| crystal | system | method | remark | result |
|---|---|---|---|---|
| amorphous SiO$_2$ with 1.4 × 10¹⁴ free OH groups/cm² | etch step (*O)2SiF2 + HF(g) → (*O)SiF3 + *OH (HF breaking the Si-O back bond, with a neighbouring group of the surface as the proton's relay; once the site has reacted with 1 HF), cleavage of the 1.60 Å bond of the Si initially coordinated by F at 1.58 and 1.58 Å and O at 1.59 and 1.60 Å, cell area 1.45 nm² | HSE06-D3(BJ)//r2SCAN+rVV10 | r2SCAN+rVV10 missed its lab check on barriers; in some methods the barrier is that of a needless saddle; one patch of a glass that a learned potential made; one site of one small amorphous model; other bonds change too; the surface is metastable, as it has a lower form | activation barrier (from the adsorbed state) 1.44 eV; overall barrier (largest rise from any state to a later one) 1.44 eV |
| otherwise unpassivated Ge(001)-(2×1) | reaction BCl* → B* + Cl* (decomposition of an adsorbed fragment; the group's Cl moves to a surface Ge atom that is bonded to its site) bridging neighbouring atoms of two dimers in one row (Ge and Ge), in-plane supercell area 2.56 nm² | RPBE//r2SCAN+rVV10 | r2SCAN+rVV10 missed its lab check on barriers; the reference surface relaxed to a lower form; the surface rearranged as it relaxed | activation barrier 1.38 eV; reverse barrier 0.89 eV |
| NH$_2$/H-terminated GaN(10$\bar{1}$0) (one NH$_2$ per surface Ga, one H per surface N) | reaction N-GaMe2* + N2H4 → N-GaMe(NHNH2)* + CH4 (co-reactant's ligand exchange; following N-H* + GaMe3 → N-GaMe2* + CH4; the grafted Ga is bonded to one N and one NH2 of the surface), A$_{cell}$ = 0.99 nm² | HSE06-D3(BJ)//r2SCAN+rVV10 | r2SCAN+rVV10 missed its lab check on barriers | activation barrier (from the adsorbed state) 2.02 eV; transition-state energy (relative to the separated reactants) 1.39 eV; reverse barrier (from the adsorbed products) 2.32 eV; overall barrier (largest rise from any state to a later one, desorption included) 2.02 eV |
| vitreous ZrSiO$_4$ | reaction Si-O + H2 → Si-H + H-O of one molecule with one Si-O bond, for a representative 1.67 Å bond between the Si under attack (bound to 4 O) and the leaving-group O (bound to 1 Si and 2 Zr, at 126° and 129° to the bond) | PBE0-D3(BJ) on r2SCAN+rVV10 geometries | barely checked against measurements; a learned potential made the glass; probably about 0.2 eV too low, to judge by coupled cluster on molecules; the search is unsure in glasses with a metal; includes the molecule's move from another atom, where it may react more easily | activation barrier (from the molecule's lowest state beside the bond) 2.36 eV |